Calculated properties

We ran PBE on Mn3FeAs4 (space group Pm) and found that its ⟨d_NN⟩ (As site, 8-fold coordination) is 2.570 angstrom.